When orthorhombic Pd2Ca3P3 in Cmcm, orthorhombic is calculated with r2SCAN meta-GGA, the interband ε2 (3 eV) is 12 and the interband ε2 (5 eV) is 6.6.
When tetragonal HfLuH4 in P4/mmm, tetragonal is calculated with r2SCAN meta-GGA, the interband ε2 (0.5 eV) is 38, the interband ε2 (0.75 eV) is 24, the interband ε2 (1 eV) is 15, the interband ε2 (1.25 eV) is 14, the interband ε2 (1.5 eV) is 14 and the interband ε2 (2 eV) is 11.
We ran r2SCAN meta-GGA on orthorhombic In5Rh6Ti in Cmmm, orthorhombic and found that its interband ε2 (3 eV) is 13 and its interband ε2 (5 eV) is 7.5.
We ran r2SCAN meta-GGA on rhombohedral Ti3CuS6 in R-3, rhombohedral and found that its interband ε2 (0.5 eV) is 3.6, its interband ε2 (0.75 eV) is 5.0, its interband ε2 (1 eV) is 12, its interband ε2 (1.25 eV) is 15, its interband ε2 (1.5 eV) is 14 and its interband ε2 (2 eV) is 10.
When hexagonal GaAu3Cu3 in P6_3/m, hexagonal is calculated with r2SCAN meta-GGA, the interband ε2 (3 eV) is 8.1 and the interband ε2 (5 eV) is 5.1.
We ran r2SCAN meta-GGA on hexagonal ZrSe in P6_3/mmc, hexagonal and found that its interband ε2 (0.5 eV) is 48, its interband ε2 (0.75 eV) is 42, its interband ε2 (1 eV) is 33, its interband ε2 (1.25 eV) is 27, its interband ε2 (1.5 eV) is 22 and its interband ε2 (2 eV) is 17.
When ScTaPd6 in P4/mmm is calculated with r2SCAN meta-GGA, the interband ε2 (3 eV) is 23 and the interband ε2 (5 eV) is 7.3.
When cubic SnGa12Y4 in Im-3m, cubic is calculated with r2SCAN meta-GGA, the interband ε2 (3 eV) is 16 and the interband ε2 (5 eV) is 6.9.
We ran r2SCAN meta-GGA on LiBaAgAs2 in I-4m2 and found that its interband ε2 (0.5 eV) is 7.4, its interband ε2 (0.75 eV) is 8.0, its interband ε2 (1 eV) is 8.0, its interband ε2 (1.25 eV) is 7.0, its interband ε2 (1.5 eV) is 7.0 and its interband ε2 (2 eV) is 11.
We ran r2SCAN meta-GGA on Hf3Ru3Ge2Si in P-62m and found that its interband ε2 (3 eV) is 20 and its interband ε2 (5 eV) is 10.
We ran r2SCAN meta-GGA on tetragonal Al4Au3La2Si in P-4m2, tetragonal and found that its interband ε2 (0.5 eV) is 68, its interband ε2 (0.75 eV) is 44, its interband ε2 (1 eV) is 32, its interband ε2 (1.25 eV) is 18, its interband ε2 (1.5 eV) is 16 and its interband ε2 (2 eV) is 19.
When hexagonal IrRhCo6 in P-6m2, hexagonal is calculated with r2SCAN meta-GGA, the interband ε2 (3 eV) is 17 and the interband ε2 (5 eV) is 6.1.
We ran r2SCAN meta-GGA on orthorhombic In4Ni2MgCa in Amm2, orthorhombic and found that its interband ε2 (3 eV) is 15 and its interband ε2 (5 eV) is 5.6.
When Y2ZrAlN in P4/mmm is calculated with r2SCAN meta-GGA, the interband ε2 (0.5 eV) is 1.1, the interband ε2 (0.75 eV) is 3.5, the interband ε2 (1 eV) is 5.4, the interband ε2 (1.25 eV) is 12, the interband ε2 (1.5 eV) is 18 and the interband ε2 (2 eV) is 26.
We ran r2SCAN meta-GGA on orthorhombic Ga4Ag in Cmcm, orthorhombic and found that its interband ε2 (0.5 eV) is 78, its interband ε2 (0.75 eV) is 76, its interband ε2 (1 eV) is 58, its interband ε2 (1.25 eV) is 43, its interband ε2 (1.5 eV) is 41 and its interband ε2 (2 eV) is 36.
We ran r2SCAN meta-GGA on LiMgPd2In2 in P-3m1 and found that its interband ε2 (3 eV) is 9.4 and its interband ε2 (5 eV) is 6.1.
When Ca5AgZn2 in I4/mcm is calculated with r2SCAN meta-GGA, the interband ε2 (3 eV) is 1.6 and the interband ε2 (5 eV) is 3.4.
We ran r2SCAN meta-GGA on Ti3PdC in Imma and found that its interband ε2 (3 eV) is 17 and its interband ε2 (5 eV) is 10.
When tetragonal ZnAu6Sc2 in P4_2/mnm, tetragonal is calculated with r2SCAN meta-GGA, the interband ε2 (0.5 eV) is 77, the interband ε2 (0.75 eV) is 76, the interband ε2 (1 eV) is 52, the interband ε2 (1.25 eV) is 39, the interband ε2 (1.5 eV) is 26 and the interband ε2 (2 eV) is 14.
When orthorhombic CoHf2B2 in Cmmm, orthorhombic is calculated with r2SCAN meta-GGA, the interband ε2 (0.5 eV) is 34, the interband ε2 (0.75 eV) is 29, the interband ε2 (1 eV) is 18, the interband ε2 (1.25 eV) is 15, the interband ε2 (1.5 eV) is 14 and the interband ε2 (2 eV) is 13.
When orthorhombic AuTa5 in Cmmm, orthorhombic is calculated with r2SCAN meta-GGA, the interband ε2 (0.5 eV) is 93, the interband ε2 (0.75 eV) is 63, the interband ε2 (1 eV) is 45, the interband ε2 (1.25 eV) is 39, the interband ε2 (1.5 eV) is 32 and the interband ε2 (2 eV) is 22.
We ran r2SCAN meta-GGA on monoclinic AgPd2Ba2 in C2/c, monoclinic and found that its interband ε2 (3 eV) is 9.8 and its interband ε2 (5 eV) is 4.6.
When tetragonal Zn5HfSc4 in P4/mmm, tetragonal is calculated with r2SCAN meta-GGA, the interband ε2 (3 eV) is 13 and the interband ε2 (5 eV) is 6.4.
We ran r2SCAN meta-GGA on orthorhombic Zn2Rh in Cmcm, orthorhombic and found that its interband ε2 (3 eV) is 11 and its interband ε2 (5 eV) is 9.2.
When cubic Zn3BaAs3 in Pm-3n, cubic is calculated with r2SCAN meta-GGA, the interband ε2 (3 eV) is 14 and the interband ε2 (5 eV) is 5.7.
We ran r2SCAN meta-GGA on tetragonal Pt2CoZr in P4/mmm, tetragonal and found that its interband ε2 (3 eV) is 24 and its interband ε2 (5 eV) is 8.3.
When Y2Au3Si in Pmm2 is calculated with r2SCAN meta-GGA, the interband ε2 (0.5 eV) is 53, the interband ε2 (0.75 eV) is 29, the interband ε2 (1 eV) is 23, the interband ε2 (1.25 eV) is 18, the interband ε2 (1.5 eV) is 18 and the interband ε2 (2 eV) is 15.
We ran r2SCAN+rVV10 on rhombohedral SbSe2 in R-3m, rhombohedral and found that its interband ε2 (0.5 eV) is 2.1, its interband ε2 (0.75 eV) is 0.01, its interband ε2 (1 eV) is 0.50, its interband ε2 (1.25 eV) is 4.0, its interband ε2 (1.5 eV) is 6.4 and its interband ε2 (2 eV) is 5.3.
When hexagonal In2Rh3La in P6/mmm, hexagonal is calculated with r2SCAN meta-GGA, the interband ε2 (3 eV) is 9.6 and the interband ε2 (5 eV) is 10.
When orthorhombic FeCrB2 in Pmc2_1, orthorhombic is calculated with r2SCAN meta-GGA, the interband ε2 (3 eV) is 14 and the interband ε2 (5 eV) is 12.
When Sc3Ru3Ge2B in P-62m is calculated with r2SCAN meta-GGA, the interband ε2 (0.5 eV) is 6.1, the interband ε2 (0.75 eV) is 5.8, the interband ε2 (1 eV) is 9.2, the interband ε2 (1.25 eV) is 29, the interband ε2 (1.5 eV) is 34 and the interband ε2 (2 eV) is 22.
We ran r2SCAN meta-GGA on hexagonal Rh3YbB2 in P6/mmm, hexagonal and found that its interband ε2 (3 eV) is 12 and its interband ε2 (5 eV) is 6.8.